First-principles data

r²SCAN predicts that S-for-Si substitution at the (011) twin interface in TiSi2 with the C54 structure (solute on the silicon site, offset 2.0 Å from the boundary plane, 1.13 nm² of GB area per solute, lattice constants a < b < c) (remark: not checked against measurements) has a segregation energy relative to a substitutional site in bulk TiSi2 (negative = favorable segregation) of 0.05 eV.